First-principles data

Compound & Space group & System & Functional & Result & expt. \\
\hline
orthorhombic bismuth metasilicate & #36 & - & r2SCAN & surface V_O formation energy 3.46 eV & - \\
baddeleyite (zirconium oxide) & - & point defect Ni_Zr & r2SCAN, against HSE06's band edges & defect donor level below the conduction band edge 4.31 eV; acceptor charge transition level referenced to the VBM 1.52 eV; depth of the defect's deepest level from the nearer band edge 1.88 eV & - \\
Dy2ThSi4 & #71 & - & r2SCAN & E_form -0.80 eV atom⁻¹ & - \\
Pd6CdZn3 & #11 & - & r2SCAN & density 10.67 g/cc; energy relative to competing phases 10 meV per atom; cohesive energy per atom 3.51 eV atom⁻¹; density of states at the Fermi level 0.25 per eV per atom & - \\
layered lithium niobite & - & - & r2SCAN with spin-orbit coupling & r2SCAN Rashba fraction of the CBM spin texture 0.00 %; valley splitting at the valence band maximum (r2SCAN) 0.000 meV & - \\
Ti3SnO8 & #3 & - & the study of doping limits (r2SCAN, against HSE06's band edges) & n-type doping limit below the CBM 0.06 eV; E_pin(p-type) − E_VBM 1.78 eV; min(n-type doping limit below CBM, p-type doping limit above VBM) 0.06 eV & - \\
GdRu2Si2 & I4/mmm & - & r2SCAN & bulk modulus K 155 GPa & - \\
In2TeSe2 & #109 & - & r2SCAN & E_form -0.62 eV atom⁻¹ & - \\
BaCaCl4 & #13 & - & an estimate of Ce³⁺'s light (r2SCAN+U ΔSCF and a learned potential's force constants) & estimated ΔE_Stokes(Ce³⁺) 0.14 eV; estimated PL linewidth of each Ce(III) doublet component at T = 300 K 145 meV & - \\
NiZn4 & I4/m & - & r2SCAN & mean atomic volume 12.9 Å^3/atom & - \\
HfVW(121) & #74 & - & r2SCAN & molecular H2O adsorption energy (DFT, r2SCAN) -1.12 eV & - \\
Rb2NaAu2 & #15 & point defect V_Na^{0} & r2SCAN & total magnetic moment difference (cell with one vacancy minus perfect cell) 0.00 μ_B & - \\
Ga3Se4 & #166 & - & r2SCAN+rVV10 & E_form -0.54 eV atom⁻¹ & - \\
Mg5CdO6 & #12 & - & HSE06 & theoretical min. direct gap 5.06 eV & - \\
cadmium orthovanadate (Cd3V2O8) & #4 & - & r2SCAN & bulk modulus K 92 GPa & - \\
FeTh5Se4 & #12 & - & r2SCAN & E_form -1.39 eV atom⁻¹ & - \\
zirconium(IV) telluride (ZrTe2) & #227 & - & r2SCAN & density 5.91 g/cc; energy relative to competing phases 20 meV per atom; cohesive energy per atom 4.46 eV atom⁻¹; density of states at the Fermi level 0.05 per eV per atom & ZrTe2 (P-3m1): density = 6.38 g/cm³, cohesive energy = 4.58 eV per atom (heats of formation) \\
Sb(BF4)F4(001) & #14 & - & r2SCAN+rVV10 & IE (semilocal DFT) 11.09 eV; electron affinity (semilocal DFT) 5.72 eV & - \\
Lu3ScS6 & R3 & - & the study of doping limits (r2SCAN, against HSE06's band edges) & n-type doping limit below the CBM 0.23 eV; E_pin(p-type) − E_VBM 0.65 eV & - \\
Ba15CdTi24O64 & Cm & - & r2SCAN & E_form -3.29 eV atom⁻¹ & - \\
TiTe4 & #124 & - & r2SCAN+rVV10 & mean atomic volume 29.3 Å^3/atom & - \\
LaCu5Sn(101) & #62 & - & r2SCAN & surface formation energy 1.32 J m⁻² & - \\
RbLaCdS3 & #63 & - & r2SCAN+rVV10 & mean atomic volume 28.9 Å^3/atom & - \\
D023 Pd3Tl & - & - & r2SCAN & mean atomic volume 16.6 Å^3/atom & - \\